compound	symmetry	case	functional	remark	result
L12 Pt$_3$Ag	Pm$\bar{3}$m	-	DFT (PBEsol)	-	density of states within about 0.2 eV of the Fermi level 0.886 states/eV per atom; shear modulus (Hill average) 71.39 GPa; Young's modulus (Hill average) 194.7 GPa; elastic constant C11 299.2 GPa; elastic constant C12 206.9 GPa; elastic constant C44 95.69 GPa
Zr$_8$CN$_7$	C2/m	+3.6% [100] uniaxial strain, lateral dimensions fixed	DFT (PBE)	-	density of states within about 0.4 eV of the Fermi level 0.321 states/eV per atom; energy relative to the unstrained cell 19.96 meV/atom; uniaxial stress, positive in tension 14.17 GPa
LuSi$_2$NbO$_8$	I$\bar{4}$m2	+1.5% (001) biaxial strain	SCAN	-	calculated band gap 3.3 eV
YSc2InN4	Pmm2	-1% biaxial strain in the (001) plane	DFT (r2SCAN)	-	volume 12 Å³ per atom
Tl2ClBr	P4/mmm	-	WC	without LO-TO splitting	highest zone-center phonon 142 cm⁻¹
LuGe$_2$	Cmmm	-1% (100) biaxial strain	DFT (PBEsol)	-	volume 19 Å³ per atom
TaTiSi$_2$	P$\bar{6}$m2	-3.6% (010) biaxial strain	DFT (PBEsol)	-	density of states within about 0.2 eV of the Fermi level 0.576 states/eV per atom; mean Fermi velocity 5.079 10⁵ m/s
Al$_4$P$_2$AsSb	P$\bar{4}$2m	-	GFN1-xTB (tight binding)	-	lowest optical phonon at the zone centre (negative if imaginary) 51.34 cm⁻¹